Computed values

Formula  Case  Theory  Remark  ⁶⁷Zn C_Q [MHz]
amorphous InGaZnO4 of low density (5.24 g/cm³)  Zn atom (bonded to 4 O; 2.37 Å from the defect) at interstitial H (charge -1; as a hydroxyl; nearest metals Zn at 2.4 Å, Zn at 2.4 Å, Ga at 2.7 Å, In at 3.0 Å and Zn at 3.4 Å)  LAK on r2SCAN geometries  such values missed their lab check; a learned potential made the glass; metals trap two of the electrons, and in HSE06 such forms are almost never as stable as charge +1; includes a lasting rearrangement of the glass  14.6